LDA predicts that Mn4RhAu3Sb4 (P-43m, No. 215) (remark: doubtful: it includes the strain energy of another functional's geometry) has an energy of mixing from MnRhSb and MnAuSb in the F-43m structure of -34.4 meV/atom.

SevenNet-l3i5 (machine-learned potential) predicts that Mn2RhAuSb2 (P-4m2, No. 115) (remark: doubtful: the cell and its end members may not have kept one structure) has an energy of mixing from MnRhSb and MnAuSb in the F-43m structure of -38.76 meV/atom.